- W2Se3Te (space group P3m1), +3% biaxial strain in the (0001) plane, other dimensions held: GW (G0W0@PBEsol) calculated band gap 0.8 eV
- Fr2Li2Hg2TeSe3 (space group C2): DFT-PBEsol harmonic mean of the directional hole effective masses 0.342 mₑ, Hill shear modulus 13.52 GPa, Young's modulus (Voigt–Reuss–Hill average) 34.04 GPa, maximum phonon frequency at Γ (simulation cell) 295.4 cm-1, alloy formation enthalpy from the I-4m2 parent compounds FrLiHgSe2 and FrLiHgTe2 6.406 meV per atom, Hill-averaged Poisson ratio 0.260
- orthorhombic TiW3CN3 (space group Pmm2): PET-OMat-S (machine-learned potential) lowest zone-center optical phonon frequency (negative if imaginary) 106.1 cm-1
- triclinic Li2MgSnSe3S (space group P1): DFT-PBEsol formation enthalpy -1.0 eV per atom
- orthorhombic Pt-Pd compound PtPd (space group Pmmn): PBEsol+DMFT largest screened d-shell local moment in the paramagnetic phase 0.085 μB, max. d-shell μ_inst 0.756 μB, QP mass enhancement 1.061
- orthorhombic Zr-Cu-Ga-Al compound ZrCuGaAl (space group Pmmm): DFT-PBEsol lowest zone-center optical phonon frequency (negative if imaginary) 102.9 cm-1, total EPC strength λ 0.283, conduction-electron mean free path at 300 K 10.31 nm
- tetragonal NdInOSe2 (space group P4/nmm), at 4.5 GPa: DFT-PBEsol DOS near EF (about ±0.2 eV) 1.247 states/eV per atom, near-EF spin polarization 92.62 %, highest spin magnetic moment among all atomic sites 2.786 μB
- monoclinic MgCd2HgS4 (magnesium cadmium mercury sulfide) (space group Pm), uniaxial [001] strain of -2.4%: DFT-PBEsol (remark: doubtful) static εr 10
- two-layer pseudowollastonite (CaSiO3), under biaxial strain of -1% in the (001) plane: evGW0@r2SCAN calculated minimum vertical band gap 7.654 eV
- orthorhombic Y2GaGe (yttrium gallium germanide) (space group Amm2): DFT-PBEsol lowest zone-center optical phonon frequency (negative if imaginary) 98.70 cm-1, total EPC strength λ 0.316, conduction-electron mean free path at 300 K 5.348 nm
- tetragonal BiAlO2S (space group P4mm): DD-RSH-CAM calculated band gap 3.5 eV
- RbKCaH4 (space group I4mm), +3.6% shear strain between [001] and [100]: DFT (r2SCAN) static εr 11